First-principles data

When a freestanding SnO2 thin film with (001) surfaces and 4 cation layers derived from the orthorhombic α-PbO2-type structure (Pbcn) (indices based on a 4.7 × 5.7 × 5.2 Å unit cell, bare surfaces) is calculated with r2SCAN+rVV10 (remark: not checked against measurements; it may have no barrier to the lower form; only metastable; the k-mesh can miss a band edge), the ionization energy of the surface with the higher vacuum level is 7.58 eV, the ionisation potential referenced to the lower of the two faces' vacuum levels is 7.39 eV, the E_EA on the high-vacuum-level side of the film is 6.47 eV, the electron affinity E_ea of the termination with the lower vacuum energy is 6.28 eV and the theoretical E_gap (counting any surface states) is 1.11 eV.

When the reaction MoCl4* + Zn* → MoCl3* + ZnCl* on the Mo(110) surface is calculated with harmonic transition-state theory on r2SCAN+rVV10//rev-vdW-DF2 (remark: the same calculation in rev-vdW-DF2 missed its lab check on barriers; only an estimate, as no saddle converged), the log10 of the forward reaction rate per site in s⁻¹ at unit coverages and 200 °C is 3.9, the log10 of the forward reaction rate per site in s⁻¹ at unit coverages and 300 °C is 5.7, the log10 of the forward reaction rate per site in s⁻¹ at unit coverages and 400 °C is 6.9 and the log10 of the reverse rate constant in s⁻¹ at 300 °C, per site at unit coverages is 13.1.

When a free-standing θ-Al2O3(001) slab (C2/m) with 6 cation layers (2 HF adsorbed per side per 34 Å², (2×1) surface unit cell, indices of the 11.8 × 2.9 × 5.6 Å bulk cell) is calculated with r2SCAN+rVV10 (remark: not checked against measurements), the surface energy (mean of both faces, relative to the crystal and free HF at 0 K) is -0.67 J/m^2, the total energy minus the energies of α-phase bulk (corundum, R-3c) and isolated HF at 0 K is -42.9 meV per cation, the energy of the crystal that it was cut from relative to the bulk α (corundum, R-3c) phase is 76.9 meV per cation and the energy of adsorption on the initially bare film, per HF (negative when energetically favoured) is -3.628 eV.

We ran ωB97X-D3(BJ) on the transition state of the gas-phase silylation SnCl2 + Si2H6 → Sn(SiH3)Cl + SiH3Cl (singlet path) and found that its Si-Cl distance (forming bond) is 2.42 Å and its MBO(Si···Cl) for the bond being formed is 0.54.